DFT results

formula  space group  system  theory  remark  result
Ti2NbTa2C5  R3m, #160  C-site P (site 3 of 5), 5% P substitution  SCAN  -  density of states N(E) averaged over approximately EF ± 0.4 eV 0.297 states/eV per atom
PdTeSe  P3m1, #156  Se-site Br, 1 of 9 replaced  SCAN  -  density of states N(E) averaged over approximately EF ± 0.4 eV 0.417 states/eV per atom
YTaSe5S  Pm, #6  -  DFT-LDA  -  density of states N(E) averaged over approximately EF ± 0.4 eV 0.249 states/eV per atom
L12 YAl3  -  Y-site Ca, 12.5% Ca substitution  r2SCAN meta-GGA  -  density of states N(E) averaged over approximately EF ± 0.4 eV 0.286 states/eV per atom
Mg4P2Se  P4/mmm, #123  Se-site Sb, 1 of 4 replaced  DFT-LDA  -  density of states N(E) averaged over approximately EF ± 0.4 eV 0.490 states/eV per atom
L12 LaTl3  Pm-3m  -  optB88-vdW  -  density of states N(E) averaged over approximately EF ± 0.4 eV 0.438 states/eV per atom
ThTc2Si2  I4/mmm, #139  neutral Si-on-Tc antisite defect, +1.6% biaxial strain in the (001) plane of the ordered structure, 25-atom supercell  r2SCAN meta-GGA  -  density of states N(E) averaged over approximately EF ± 0.4 eV 0.717 states/eV per atom
SnPtTe4  P2/m, #10  neutral Sn-on-Pt antisite defect, calculated in a cell of 24 atoms  DFT-LDA  -  density of states N(E) averaged over approximately EF ± 0.4 eV 0.442 states/eV per atom
TiVO4  I-4m2, #119  -  DFT (PBEsol)  -  density of states N(E) averaged over approximately EF ± 0.4 eV 0.452 states/eV per atom; spin polarization ratio near the Fermi energy 88.95 %; highest spin magnetic moment among all atomic sites 0.775 μ_B
CrTiHfN3  Imm2, #44  -  r2SCAN+rVV10  -  density of states N(E) averaged over approximately EF ± 0.4 eV 0.327 states/eV per atom; spin polarization ratio near the Fermi energy -16.62 %; highest spin magnetic moment among all atomic sites 2.399 μ_B
Na6TlBi  R-3m, #166  neutral Bi vacancy, calculated in a cell of 32 atoms  DFT (PBE)  -  density of states N(E) averaged over approximately EF ± 0.4 eV 0.400 states/eV per atom
CaLaCu4Ge4  C2/m, #12  neutral interstitial La, calculated in a cell of 30 atoms  PBE+D3(BJ)  -  density of states N(E) averaged over approximately EF ± 0.4 eV 0.274 states/eV per atom
face-centered cubic Pd  -  neutral vacancy, calculated in a cell of 27 atoms  DFT (PBEsol)  doubtful  density of states N(E) averaged over approximately EF ± 0.4 eV 1.564 states/eV per atom
LaSbTe  P4/nmm, #129  neutral Te vacancy, calculated in a cell of 24 atoms  AM05  doubtful  density of states N(E) averaged over approximately EF ± 0.4 eV 0.264 states/eV per atom
Ga2B3N2P3  Cm, #8  -  DFT-LDA  -  density of states N(E) averaged over approximately EF ± 0.4 eV 0.149 states/eV per atom
ZrC  P6_3/mmc, #194  -  DFT (PBEsol)  -  density of states N(E) averaged over approximately EF ± 0.4 eV 0.115 states/eV per atom
C54 TiSi2  Fddd, #70  Ti-site Nb, 25% Nb substitution  r2SCAN meta-GGA  -  density of states N(E) averaged over approximately EF ± 0.4 eV 0.269 states/eV per atom
RhCoAl2  P4/mmm  Cu substituting for Rh, 1 in 8  DFT (PBE)  -  density of states N(E) averaged over approximately EF ± 0.4 eV 0.438 states/eV per atom; spin polarization ratio near the Fermi energy 6.34 %; highest spin magnetic moment among all atomic sites 0.191 μ_B
BaMg14Ga  Amm2  -  r2SCAN meta-GGA  -  density of states N(E) averaged over approximately EF ± 0.4 eV 0.437 states/eV per atom
Hf2CSn MAX phase  -  -  DFT (PBE)  -  density of states N(E) averaged over approximately EF ± 0.4 eV 0.347 states/eV per atom
ordered Si3.5Ge0.5C3  Cm, #8  Si-site Al (site 2 of 7), 14.3% Al substitution  r2SCAN meta-GGA  doubtful  density of states N(E) averaged over approximately EF ± 0.4 eV 0.102 states/eV per atom
Nb2TaMoS4Se4  -  2D sheet  GFN1-xTB (tight binding)  -  density of states N(E) averaged over approximately EF ± 0.4 eV 0.692 states/eV per atom
Ni6PGa2  P-62m, #189  -  r2SCAN meta-GGA  -  density of states N(E) averaged over approximately EF ± 0.4 eV 0.460 states/eV per atom
Au2AgSn  P-6m2, #187  Sn-site Al, 1 of 8 replaced  DFT-LDA  -  density of states N(E) averaged over approximately EF ± 0.4 eV 0.428 states/eV per atom
MgCu2Sn  P6_3/mmc, #194  -  DFT (PBE)  -  density of states N(E) averaged over approximately EF ± 0.4 eV 0.280 states/eV per atom
LaPd2Sb2  P4/nmm, #129  neutral interstitial O, calculated in a cell of 30 atoms  r2SCAN+rVV10  -  density of states N(E) averaged over approximately EF ± 0.4 eV 0.401 states/eV per atom
alpha-Sr2VO4  -  neutral interstitial vanadium, calculated in a cell of 35 atoms  DFT (PBEsol)  -  density of states N(E) averaged over approximately EF ± 0.4 eV 0.300 states/eV per atom; spin polarization ratio near the Fermi energy 62.37 %; net spin magnetisation per cell 9.27 μ_B
TiMoCS  P-6m2, #187  S-site P (next to 6 Mo), 25% P substitution  DFT (PBEsol)  -  density of states N(E) averaged over approximately EF ± 0.4 eV 0.496 states/eV per atom
In3GaSbBi3  Pmm2, #25  -  r2SCAN+D3(BJ)  -  density of states N(E) averaged over approximately EF ± 0.4 eV 0.343 states/eV per atom
Si4C3Ge  Pm, #6  -  SCAN  -  density of states N(E) averaged over approximately EF ± 0.4 eV 0.111 states/eV per atom
epsilon-AuSn2  -  -  r2SCAN meta-GGA  -  density of states N(E) averaged over approximately EF ± 0.4 eV 0.328 states/eV per atom
HfSeTe  P3m1, #156  Te-site Bi (site 3 of 3), 8.33% Bi substitution  PBE+D3(BJ)  -  density of states N(E) averaged over approximately EF ± 0.4 eV 0.271 states/eV per atom